Simulation summary

formula & system & functional & remark & number of free carriers per dopant in the host's bands \\
\hline
F-43m SiGe host with nitrogen incorporated at 0.926% of the silicon lattice positions (2.2×10²⁰ cm⁻³) & ordered alloy phase, periodic dopants in the neutral charge state, undoped r2SCAN lattice vectors, spin-orbit effects omitted & TASK on r2SCAN geometries & not checked against measurements; one dopant per cell can't show mixed charge states & 0.00 \\